First-principles data

formula; case; method; remark; result
CoCp2 adsorbed on Ge(100)-(2×1), with one H on each dimer atom; coverage 0.78 per nm², intact; rev-vdW-DF2//r2SCAN+rVV10; "not checked against measurements; the gap nearly closes, so it's sensitive to the cell and method"; adsorption energy (negative if bound) -0.55 eV
B(OEt)3 adsorbed on α-cristobalite SiO2(101) with 4.9 single silanols per nm²; coverage 0.61 per nm², intact; ωB97M-V//r2SCAN+rVV10; the same calculation in r2SCAN+rVV10 missed its lab check; adsorption energy (negative if bound) -1.03 eV
CO(ads) on O-precovered Ir(211) with an O areal density of 3.7 × 10^14 cm⁻²; 1.09 nm² surface supercell; rev-vdW-DF2; this method missed its lab check on clean surfaces; "adsorption energy (negative if bound) -2.05 eV; change in adsorption energy from the clean surface (positive if weaker) 0.40 eV"
WOF4 adsorbed on the Si-terminated (112) surface of tetragonal WSi2; -; rev-vdW-DF2; this method missed its lab check; "adsorption energy (negative if bound) -0.56 eV; formation energy (against W(s), HF(g), H2O(g) and H2(g)) -2.64 eV"
H2O on the (0001) surface of ruthenium; -; RPBE//rev-vdW-DF2; the same calculation in rev-vdW-DF2 missed its lab check; adsorption energy (negative if bound) -0.17 eV
HexSH adsorbed on bare Cu2O(111); intact molecule, surface coverage 0.81 nm^-2; ωB97M-V//r2SCAN+rVV10; not checked against measurements; adsorption energy (negative if bound) -2.23 eV
SiF4 adsorbed on clean cubic TaN(100) (distorted); intact molecule, surface coverage 0.65 nm^-2; r2SCAN+rVV10 in VASP; "this method missed its lab check; may be in another magnetic state; partly dissociated, with a bond stretched by over 18%; the thin slab distorts; the surface is metastable, as it has a lower form"; adsorption energy (negative if bound) -2.07 eV
SiCl4 adsorbed on Co(0001), with a full layer of H in fcc hollows; coverage 1.19 per nm², intact; r2SCAN+rVV10; not checked against measurements; adsorption energy (negative if bound) -0.42 eV
SiMe3(OMe) adsorbed on Mo(110), with half a layer of O in threefold hollows (2×1); intact molecule, surface coverage 0.89 nm^-2; vdW-DF2; "not checked against measurements; at best metastable, as a reacted form is lower in r2SCAN+rVV10"; adsorption energy (negative if bound) -0.62 eV
iPrOH adsorbed on a free sheet of graphene; intact molecule, surface coverage 0.77 nm^-2; RPBE-D3//r2SCAN+rVV10; -; adsorption energy (negative if bound) -0.28 eV
fluorine atom adsorbed on the clean (110) facet of GaP; 0.80 adsorbates per nm²; HSE06-D3//r2SCAN+rVV10; the same calculation in r2SCAN+rVV10 missed its lab check; "adsorption energy (negative if bound) -3.41 eV; adsorption energy (against half a free F2 molecule) -2.63 eV"
CH2NH(ads) on Ti5Si3(0001) with Si/Ti termination; -; optB88-vdW//rev-vdW-DF2; "the same calculation in rev-vdW-DF2 missed its lab check; the program warned about an electronic state"; "adsorption energy (negative if bound) -2.73 eV; formation energy (against CH4(g), NH3(g) and H2(g)) -0.39 eV"
Ti(NMe2)4 adsorbed on hydroxylated bixbyite Y2O3(111), with 3.1 bridging OH per nm²; intact molecule, surface coverage 0.52 nm^-2; rev-vdW-DF2//r2SCAN+rVV10; not checked against measurements; adsorption energy (negative if bound) -1.34 eV
Al(C2H5)I2 adsorbed on Al-terminated γ-TiAl(110); -; rev-vdW-DF2; "this method missed its lab check; some starts fell apart, so it may be short-lived"; "adsorption energy (negative if bound) -1.97 eV; formation energy (against Al(s), CH4(g), HI(g) and H2(g)) -2.50 eV"
CH3C(CH2)NH2 adsorbed on Mo/N-terminated β-Mo2N(001); -; RPBE//rev-vdW-DF2; the same calculation in rev-vdW-DF2 missed its lab check; "adsorption energy (negative if bound) -0.74 eV; formation energy (against CH4(g), NH3(g) and H2(g)) 2.90 eV"
SiCl4 adsorbed on the hydroxylated (1-102) surface of α-Al2O3 carrying 4.1 terminal and 4.1 bridging OH per nm²; intact molecule, surface coverage 0.82 nm^-2; r2SCAN+rVV10; "not checked against measurements; at best metastable, as a reacted form is lower in r2SCAN+rVV10"; adsorption energy (negative if bound) -1.21 eV
atomic Cl adsorbed on bare tetragonal W2N(001), of the β-Mo2N type; coverage 0.68 per nm²; r2SCAN+rVV10; "this method missed its lab check; the surface is metastable, as it has a lower form"; "adsorption energy (negative if bound) -4.56 eV; adsorption energy (against half a free Cl2 molecule) -3.25 eV"
Co(acac)3 adsorbed on Co/Si-terminated CoSi(100); acac: acetylacetonate; optB88-vdW//rev-vdW-DF2; the same calculation in rev-vdW-DF2 missed its lab check; "adsorption energy (negative if bound) -2.31 eV; formation energy (against Co(s), CH4(g), H2O(g) and H2(g)) 13.00 eV"
MoOCl4 adsorbed on Si-terminated Mo3Si(110); -; r2SCAN+rVV10//rev-vdW-DF2; the same calculation in rev-vdW-DF2 missed its lab check; "adsorption energy (negative if bound) -3.67 eV; formation energy (against Mo(s), HCl(g), H2O(g) and H2(g)) -4.36 eV"
HCOOH adsorption complex on clean Ta(110); intact molecule, surface coverage 0.81 nm^-2; rev-vdW-DF2; the same calculation in r2SCAN+rVV10 missed its lab check; adsorption energy (negative if bound) -2.15 eV
CO adsorbed on Al-terminated RuAl(100); -; RPBE//rev-vdW-DF2; the same calculation in rev-vdW-DF2 missed its lab check; "adsorption energy (negative if bound) -0.59 eV; formation energy (against CH4(g), H2O(g) and H2(g)) 2.13 eV"
ZrCl4 on hydroxylated h-La2O3(0001) (10.0 OH/nm²); intact molecule, surface coverage 0.83 nm^-2; rev-vdW-DF2//r2SCAN+rVV10; "not checked against measurements; one of several forms of this termination; the surface is metastable, as it has a lower form; a bond of the surface opens"; adsorption energy (negative if bound) -3.43 eV
HBr precursor or reactant on a fluorinated hexagonal wurtzite ZnO(10-10) surface with 11.9 fluorine atoms per nm²; intact molecule, surface coverage 0.75 nm^-2; RPBE-D3//r2SCAN+rVV10; "not checked against measurements; the surface is metastable, as it has a lower form; at best metastable, as a reacted form is lower in r2SCAN+rVV10"; adsorption energy (negative if bound) -0.25 eV
HfCp(NMe2)3 adsorbed on 4H-SiC(0001), with one OH on each top Si atom; intact molecule, surface coverage 1.02 nm^-2; ωB97M-V//r2SCAN+rVV10; "not checked against measurements; an idealized termination"; adsorption energy (negative if bound) -0.93 eV
HCl adsorbed on the (10-12) facet of TaSi2 with Si as the terminating layer; -; RPBE//rev-vdW-DF2; the same calculation in rev-vdW-DF2 missed its lab check; adsorption energy (negative if bound) 0.01 eV
H2 on mono-Cl-terminated Si(100)-(2×1), both dimer atoms carrying one Cl each; intact molecule, surface coverage 0.85 nm^-2; r2SCAN+rVV10; not checked against measurements; adsorption energy (negative if bound) -0.04 eV
EtCpH adsorbed on Ni/Si-terminated NiSi(111); EtCpH: 1-ethylcyclopentadiene; rev-vdW-DF2; this method missed its lab check; "adsorption energy (negative if bound) -2.06 eV; formation energy (against CH4(g) and H2(g)) 5.04 eV"
Zr(NEtMe)4 adsorbed on TiN(111), with a full layer of O in the places of the next N, and H on one O in three; coverage 0.62 per nm², intact; vdW-DF2; "not checked against measurements; an idealized termination; at best metastable, as a reacted form is lower in r2SCAN+rVV10"; adsorption energy (negative if bound) -1.10 eV
HCHO adsorbed on bare anatase TiO2(101); coverage 0.86 per nm², intact; r2SCAN+rVV10; -; adsorption energy (negative if bound) -1.08 eV
cyclo[C(CH2CH3)(SiI3)CHCHCHCH] adsorbed on the Ni-terminated (100) surface of δ-Ni2Si (lattice axes b < a < c); -; rev-vdW-DF2; this method missed its lab check; "adsorption energy (negative if bound) -2.07 eV; formation energy (against CH4(g), SiH4(g), HI(g) and H2(g)) 2.94 eV"
cod adsorbed on Rh(211); cod: 1,5-cyclooctadiene; rev-vdW-DF2; this method missed its lab check; "adsorption energy (negative if bound) -2.73 eV; formation energy (against CH4(g) and H2(g)) 5.46 eV"
RuCp2 adsorbed on fluorinated rutile SnO2(110), with 4.7 terminal F and 4.7 bridging F per nm²; intact molecule, surface coverage 0.78 nm^-2; rev-vdW-DF2//r2SCAN+rVV10; "not checked against measurements; the gap nearly closes, so it's sensitive to the cell and method; depends on the slab's thickness"; adsorption energy (negative if bound) -1.49 eV